formula  system  functional  remark  ¹⁷O quadrupolar coupling constant C_Q [MHz]
amorphous InGaZnO₄ with a low mass density of 5.24 g cm⁻³  O atom (bonded to 1 In, 1 Ga and 1 Zn at 1.85 to 2.11 Å), defect-free, quenched sample 7  LAK on r2SCAN geometries  such values missed their lab check; a learned potential made the glass  4.67